With HSE06, we obtain for oxygen-vacancy–hydrogen complex near the interface of an amorphous HfO₂ film on amorphous InGa₃Zn₂O₈ (z = 2.5 Å into amorphous InGa₃Zn₂O₈, with z = 0 at interface 1) (remark: one site in one model; shallow levels aren't counted; the passivant doesn't stay bonded at the defect; includes a wider rearrangement of the stack) a most stable charge state over the full EF range of the a-InGa₃Zn₂O₈ bandgap of 3 e.